[DFT-r2SCAN] TaMnAl (#63), (201) face: surface energy γ = 2.4 J/m2
[r2SCAN+rVV10] GdZrO₄ (#55): magnetization M = 0.0 μB/atom